According to DFT-HSE06, a Mg substitutional on Si (Mg_{Si}) in zincblende carborundum (net spin 3 μB at charge +1 and 2 μB at charge 0) (remark: such energies were too low in their lab check) has a vertical emission energy for recombination of a conduction band electron with the defect in charge state +1 of 1.41 eV, a vertical excitation energy from the defect level to the CBM, initial charge state 0 of 2.07 eV, a vertical optical emission energy, defect to valence band, charge 0 before capture of 0.16 eV and a vertical hole photoionization energy of the defect in charge state +1 of 0.82 eV.